Task: estimate the DFT-HSE06 result for Bi on As's site in zinc-blende AlAs (F-43m).
Answer: shortest Bi–Al bond length, q = +1 2.64 Å, off-center displacement of Bi (charge state +1) 0.07 Å, shortest Bi–Al bond length, q = 0 2.62 Å and off-center displacement of Bi (charge state 0) 0.00 Å

Q: What does ωB97X-D3(BJ) give for a ligand-exchange intermediate for ZrF<sub>4</sub>(g) + Al(CH<sub>3</sub>)<sub>3</sub>(g) → Zr(CH<sub>3</sub>)F<sub>3</sub>(g) + Al(CH<sub>3</sub>)<sub>2</sub>F(g) (in the singlet state, with the new bonds and those yet to be cleaved)?
A: The d(Al–F) for the bond formed by the reaction is 1.80 Å and the aluminum-fluorine bond order from Mayer analysis for the bond that the reaction forms is 0.65.

Q: What does DD-r²SCAN give for V<sub>O</sub>-Mg<sub>In</sub> in c-indium(III) oxide (most stable configuration of each charge state) (remark: the supercell may bias an open shell's anisotropy; not checked against measurements)?
A: The lowest principal value of the elastic dipole tensor for q = +2, E<sub>F</sub> = E<sub>VBM</sub> (positive = expansive) is -4.2 eV, the median eigenvalue of P<sub>ij</sub> for q = +2 and E<sub>F</sub> = E<sub>v</sub> (positive = lattice expansion) is 0.1 eV and the largest principal value of the elastic dipole tensor in charge state +2 with the Fermi level at the VBM (positive for lattice expansion) is 3.2 eV.

Q: What does DFT (LDA) give for anatase TiO2 with 2 Sc for Ti and 1 W for Ti in 16 formula units (lowest arrangement found, stress-free, space group P-4m2, the ideal anatase cell's axes a ≤ b) (remark: the same calculation in PBEsol on the r2SCAN+rVV10 structure missed its lab check; functionals give different space groups)?
A: The ion-clamped dielectric constant in the a direction is 6.47, the b-axis optical permittivity is 6.47 and the high-frequency dielectric constant along c is 5.87.

Task: estimate the r²SCAN on HSE06 geometries result for Mg on Si's site in diamond cubic Si (Fd-3m) (charge 0, spin 1, about C3v symmetry).
Answer: net unpaired spin on all magnesium atoms combined 0.20 electrons and net unpaired spin on all silicon atoms combined 1.80 electrons

Task: estimate the a collision-limit estimate on ωB97M(2)//PBE0-D3(BJ) result for the gas-phase reaction NbCl5(PH3) → NbCl5 + PH3 (remark: not checked against measurements).
Answer: log10 of the upper limit to the high-pressure-limit rate constant (s⁻¹) at 200 °C 11.2, log10 of the upper limit to the high-pressure-limit rate constant (s⁻¹) at 300 °C 12.3 and log10 of the upper limit to the high-pressure-limit rate constant (s⁻¹) at 400 °C 13.1

Task: estimate the RPBE//r²SCAN+rVV10 result for the reaction Zr(NMe2)4 → C8H23N4Zr* + H* (by C-H scission; Zr(NMe2)4 = tetrakis(dimethylamido)zirconium) on bare Cu(111) (0.88 nm² cell) (remark: r2SCAN+rVV10 missed its lab check on barriers; crowded by its periodic images).
Answer: E<sub>TS</sub> − E<sub>IS</sub>, with the adsorbed state as initial state (IS) 0.56 eV and E<sub>TS</sub> relative to the separated reactants 2.10 eV

Task: estimate the DFT-r2SCAN result for an O atom (bonded to 2 Ga and 1 Zn; 3.74 Å from the defect) at interstitial H (charge +1; as a hydroxyl; nearest metals Ga at 2.3 Å, Zn at 2.6 Å, Zn at 2.9 Å, Zn at 3.6 Å and Zn at 3.6 Å) in reduced-density amorphous InGaZnO<sub>4</sub> (ρ = 5.53 g cm⁻³) (remark: such values missed their lab check; a learned potential made the glass; includes a lasting rearrangement of the glass).
Answer: ¹⁷O QCC (C_Q) 5.82 MHz and EFG asymmetry parameter η 0.63

Q: What does harmonic transition-state theory on rev-vdW-DF2 give for the reaction Mo(CO)* → Mo* + CO* on Mo/N-terminated β-Mo2N(001) (remark: this method missed its lab check on barriers; an earlier saddle may be higher)?
A: The log10 of the forward rate constant in s⁻¹ at 200 °C is 8.8, the log10 of the forward rate constant in s⁻¹ at 300 °C is 9.6, the log10 of the forward rate constant in s⁻¹ at 400 °C is 10.2 and the log10 of the reverse rate coefficient in s⁻¹ per surface site at 300 °C, for unit coverages of the reacting species is 9.5.

Task: estimate the DFT-r2SCAN result for an O atom (bonded to 1 In, 1 Ga and 1 Zn; 3.68 Å from the defect) at an O vacancy (charge 0; the missing O was bonded to 1 In and 2 Ga; nearest metals In at 1.6 Å, Ga at 1.7 Å, Ga at 2.1 Å, Ga at 3.5 Å and Ga at 3.7 Å) in amorphous indium gallium zinc oxide with an atomic ratio of In:Ga:Zn = 1:2:1 (remark: such values missed their lab check; a learned potential made the glass; the sign means little, as η is near 1).
Answer: ¹⁷O QCC (C_Q) -3.97 MHz and EFG asymmetry parameter η 0.96

Q: What does RPBE ΔSCF on r²SCAN+rVV10 geometries give for a surface Al atom (bonded to 6 Ni and 3 Al, and to F and S of the adsorbate; 0.1 Å above the adsorbate-free surface's top heavy atom) beside reacted SF4 (split into S (on Al and Ni), 2 × F (on Al and Ni) and 2 × F (on Al)) on clean NiAl(110) surface (coverage 1.08 × 10¹⁴ cm⁻²) (remark: its lab check passed, but had no case like this; other products may be lower)?
A: The Al 2p3/2 binding energy shift relative to the substrate peak is 0.85 eV.

Q: What does r²SCAN+rVV10 give for the reaction MoCl5 → MoCl5* (between the inhibitors) at a full inhibitor layer of benzotriazole (bound by benzotriazole → C6H4N3* + ½ H2; 5.0 per nm²), less one molecule per cell, on clean TiN(100) surface (supercell area of 1.78 nm²) (remark: not checked against measurements; its electronic state is in doubt; the adsorbed precursor is ionized, so this holds only at about one per cell; the top may be a constrained point on the way into the layer)?
A: The E<sub>TS</sub> − E<sub>IS</sub>, with the adsorbed state as initial state (IS) is 1.31 eV.

Task: estimate the rev-vdW-DF2//r²SCAN+rVV10 result for the reaction [C4H10O3Si]H* + Hf(NMe2)4 → [C4H10O3Si]Hf(NMe2)3* + HNMe2 (Hf(NMe2)4 = tetrakis(dimethylamido)hafnium) at a full inhibitor layer of butyltrihydroxysilane (bound by Si(nBu)(OH)3 + NH2* → SiC4H11O3* + NH3; 3.4 per nm²), less one molecule per cell, on NH<sub>2</sub>/NH-terminated amorphous Si<sub>3</sub>N<sub>4</sub> (4.3 NH<sub>2</sub>/nm², 4.3 NH/nm²) (supercell area of 1.16 nm²) (remark: not checked against measurements; its edge-sharing tetrahedra may be unusually reactive; one patch of a glass that a learned potential made; the reference layer relaxed to a lower form; the separated products may be too high; the slab has a lower form).
Answer: ΔE, separated reactants → separated products -1.09 eV

Task: estimate the detailed balance with unit sticking on r²SCAN+rVV10//rev-vdW-DF2 result for Al(MeCp) adsorbed on Al/Sc-terminated Al3Sc(111) (remark: the same calculation in rev-vdW-DF2 missed its lab check on binding energies).
Answer: log10 of the desorption rate constant in s⁻¹ at 200 °C -6.3, log10 of the desorption rate constant in s⁻¹ at 300 °C -2.3 and log10 of the desorption rate constant in s⁻¹ at 400 °C 0.4

Task: estimate the ωB97M-V//r²SCAN+rVV10 result for the reaction [C2H3O2]* + Ru(dmbd)(CO)3 → [C2H3O2]Ru(dmbd)(CO)2* + CO (Ru(dmbd)(CO)3 = tricarbonyl(2,3-dimethylbutadiene)ruthenium) at a full inhibitor layer of acetic acid (bound by AcOH + OH* → C2H3O2* + H2O; 0.7 per nm²) on SiOCH, modeled as methylated amorphous SiO<sub>2</sub> with 2.8 Si-CH<sub>3</sub> and 1.4 OH per nm² (supercell area of 1.45 nm²) (remark: not checked against measurements; one patch of a glass that a learned potential made; the slab may have a lower form).
Answer: ΔE<sub>rxn</sub> (separated reactants → adsorbed products) 0.89 eV and ΔE, separated reactants → separated products 0.75 eV

Task: estimate the B2GP-PLYP-D3(BJ)//ωB97X-D3(BJ) result for gaseous Rh(chd)⁻ (triplet, anion of: (1,3-cyclohexadiene)rhodium) (remark: the singlet is spin-contaminated, so the true gap is probably about twice this; spin-contaminated).
Answer: singlet energy relative to the triplet (without ZPE) 0.10 eV

Q: What does binary-encounter-Bethe (BEB) theory on Hartree-Fock orbitals with an ωB97M-V threshold give for gaseous CoCl2(PMe3) (name: dichloro(trimethylphosphine)cobalt) (remark: not checked against measurements; its ionization threshold is unsure; Hartree-Fock's electronic state may differ from DFT's)?
A: The peak total electron-impact ionisation cross-section is 20.4 Å² and the electron ionization (EI) cross-section peak energy is 74 eV.

Q: What does RPBE + transition-state theory with r²SCAN vibrations give for RuAl (ruthenium aluminide) (Pm-3m) (ideal stoichiometry) (remark: the same calculation in r2SCAN missed its lab check on diffusion in compounds; uses lower magnetic states in which it wasn't relaxed; a lower path may exist)?
A: The E<sub>a</sub> of the formula-unit net-transport diffusivity (not tracer) at 300 °C is 4.51 eV, the log10[D<sub>f</sub>.u. (cm² s⁻¹)] for net mass transport of complete formula units, not tracer diffusion, at 100 °C is -60.9, the log10[D<sub>f</sub>.u. (cm² s⁻¹)] for net mass transport of complete formula units, not tracer diffusion, at 300 °C is -39.7 and the log10[D<sub>f</sub>.u. (cm² s⁻¹)] for net mass transport of complete formula units, not tracer diffusion, at 400 °C is -33.8.

Q: What does RPBE//r²SCAN+rVV10 give for the ligand transfer F* + CCl4 → Cl* + CFCl3, which hands Cl to a top Zn atom (originally bonded to 4 F and 1 O) on fluorinated (10-10) facet of wurtzite-phase ZnO carrying 11.9 F per square nanometre (cell area 1.34 nm²) (remark: r2SCAN+rVV10 missed its lab check on barriers; a higher saddle may lie on the way; the surface is metastable, as it has a lower form)?
A: The forward activation barrier starting from the adsorbed reactant is 1.09 eV, the transition state energy with respect to the separated reactants is 1.54 eV and the E<sub>a</sub>,reverse relative to an intermediate is 0.55 eV.

Task: estimate the HSE06 on r²SCAN+rVV10 geometries result for t-HfO<sub>2</sub>:Al (P42/nmc) with 6.25% Al on the cation sublattice and 1.56% charge-compensating V_O on the O sublattice (polar-phase (001) in-plane lattice, ε<sub>∥</sub> = +2%, this phase in its lowest-energy epitaxial orientation, single quasirandom Hf<sub>30</sub>Al<sub>2</sub>O<sub>63</sub> supercell) (remark: not checked against measurements; the tetragonal cell is distorted, and is tetragonal only on average).
Answer: calculated bandgap energy (counting any defect levels) 5.9 eV

Task: estimate the r²SCAN-D4//PBE0-D3(BJ) result for the gas-phase reaction SbH2Cl → SbH + HCl (remark: not checked against measurements).
Answer: ΔH(298 K) of reaction 145.7 kJ/mol

Q: What does HSE06 on r²SCAN geometries give for silicon-doped InP (F-43m) with a dopant concentration of 7.3×10²⁰ atoms/cm³ (3.7% of the phosphorus replaced) (ordered neutral dopants, r2SCAN+rVV10 lattice parameters of the pristine host, spin-orbit coupling neglected) (remark: not checked against measurements)?
A: The ratio of free-hole concentration to dopant concentration is 1 and the calculated intrinsic band gap of the host material is 1.401 eV.

Q: What does HSE06 on r²SCAN geometries give for a Zn atom (bonded to 4 O; 3.05 Å from the defect) at an O vacancy (charge +2; the missing O was bonded to 2 In and 1 Zn; nearest metals Zn at 2.1 Å, In at 2.4 Å, In at 2.4 Å, Zn at 3.0 Å and In at 3.3 Å) in amorphous indium gallium zinc oxide with an atomic ratio of In:Ga:Zn = 5:1:6 (remark: such values missed their lab check; a learned potential made the glass; includes a lasting rearrangement of the glass)?
A: The ⁶⁷Zn NMR quadrupolar coupling parameter C_Q is 8.1 MHz.

Q: What does r²SCAN + defect scattering theory give for B<sub>Si</sub> in WSi<sub>2</sub> (tungsten disilicide) (I4/mmm) (remark: not checked against measurements; only the initial slope, as a whole at.% may add far less; may not be converged with the cell's size)?
A: The isotropic average of the dilute-limit defect resistivity per at.% is 8.58 μΩ cm per at.%, the specific residual resistivity along the a axis (dilute limit) is 9.75 μΩ cm per at.% and the residual resistivity increase per at.% of defects along [001], dilute limit is 6.23 μΩ cm per at.%.